First-principles data

compound & space group & case & method & remark & result \\
\hline
InAlO$_2$ & R-3m, no. 166 & interstitial hydrogen atom (H$_{i}$) & DFT (r2SCAN) & may include the filling of a band & binding energy of a single interstitial H atom -1.31 eV \\
Zr$_4$SiTe$_2$ & Pnma, no. 62 & interstitial hydrogen atom (H$_{i}$) & DFT (r2SCAN) & - & binding energy of a single interstitial H atom 0.47 eV; lattice volume expansion due to a single hydrogen interstitial 1.6 Å3; change in total magnetic moment of the cell on adding one H atom 0.00 μ_B \\
Hf$_5$Si$_4$ & P4$_1$2$_1$2, no. 92 & interstitial hydrogen atom (H$_{i}$) & DFT (r2SCAN) & - & binding energy of a single interstitial H atom 0.38 eV; lattice volume expansion due to a single hydrogen interstitial 1.0 Å3; change in total magnetic moment of the cell on adding one H atom 0.00 μ_B \\
Cu$_6$ZnGe & P-6m2, no. 187 & interstitial hydrogen atom (H$_{i}$) & DFT (r2SCAN) & - & binding energy of a single interstitial H atom -0.60 eV; lattice volume expansion due to a single hydrogen interstitial 3.2 Å3; change in total magnetic moment of the cell on adding one H atom 0.00 μ_B \\